First-principles data

Within r²SCAN+rVV10, Mn_6/Si(100)-p(2×2), clean, asymmetric dimers (lowest-energy flat-lying configuration) (remark: an atom lies within the surface; the flat form isn't level) is found to have a shortest Mn-Mn distance within the cluster of 2.62 Å, a shortest distance to a surface Si atom of 2.44 Å, a net Bader charge on the cluster of 3.31 e, a net Hirshfeld spin moment on the cluster of 0.0 μB and an adhesion energy against the free cluster frozen in this shape (positive if bound) of 14.51 eV.

Within r²SCAN+rVV10, a 6-atom Mn cluster on β-Si3N4(10-10) with 4.5 NH2 and 4.5 NH per nm² (lowest heaped or upright form) (remark: its magnetic state differs between methods) is found to have a shortest Mn-Mn distance within the cluster of 2.55 Å, a shortest distance to a surface N atom of 2.18 Å, a net Bader charge on the cluster of 0.18 e, a net Hirshfeld spin moment on the cluster of 17.4 μB and an adhesion energy against the free cluster frozen in this shape (positive if bound) of 3.27 eV.

Within r²SCAN+rVV10, monolayer MoSe2 with an adsorbed Mn_5 cluster (lowest-energy flat-lying configuration) (remark: the program warned about an electronic state) is found to have a shortest Mn-Mn distance within the cluster of 2.58 Å, a shortest distance to a surface Se atom of 2.54 Å, a net Bader charge on the cluster of 1.73 e, a net Hirshfeld spin moment on the cluster of 4.6 μB and an adhesion energy against the free cluster frozen in this shape (positive if bound) of 3.41 eV.

Within r²SCAN+rVV10, Mn4 supported on trimethylsilylated α-cristobalite SiO2(101) with OSiMe3 and OH surface densities of 2.4 and 2.4 nm⁻², respectively (minimum-energy piled-up or vertical arrangement) (remark: may include a change of the surface itself; an atom lies within the surface; its magnetic state differs between methods) is found to have a shortest Mn-Mn distance within the cluster of 2.70 Å, a shortest distance to a surface O atom of 2.31 Å, a net Bader charge on the cluster of 0.24 e, a net Hirshfeld spin moment on the cluster of 19.5 μB and an adhesion energy against the free cluster frozen in this shape (positive if bound) of 0.54 eV.

Within r²SCAN+rVV10, a 2-atom Mn cluster on Ta(110) (lowest flat-lying form) is found to have a shortest Mn-Mn distance within the cluster of 2.99 Å, a shortest distance to a surface Ta atom of 2.63 Å, a net Bader charge on the cluster of -0.08 e, a net Hirshfeld spin moment on the cluster of 8.4 μB and an adhesion energy against the free cluster frozen in this shape (positive if bound) of 6.59 eV.